Calculated properties

According to r²SCAN+Gutzwiller, NbNi4IrCuTe2 (C2/m) has a m*/m_band (Gutzwiller approximation) of 1.03, a Sommerfeld coefficient γ per formula unit in the Gutzwiller approximation of 7.3 mJ/(mol K²) and a √⟨m_z²⟩ on the most magnetic site (DFT+Gutzwiller) of 1.62 μB.